{"formula": "hexagonal LiBaP", "sg": "P6_3/mmc", "case": "(10-12) surface, slab: large", "xc": "the study of adsorption in HSE06 (starting from r²SCAN's structures)", "adsorption energy of CO by HSE06 [eV]": -0.70}
{"formula": "orthorhombic HgCd2SeS2", "sg": "Cmc2_1", "xc": "r²SCAN+rVV10", "energy of formation [eV/atom]": -0.58}
{"formula": "cubic ordered In0.125Ga0.875Sb", "sg": "F-43m", "xc": "r²SCAN+rVV10", "net moment [μB/atom]": 0.00}
{"formula": "monoclinic Cr2B2P", "sg": "C2/m", "xc": "DFT (r2SCAN)", "volume [Å³/atom]": 12.0}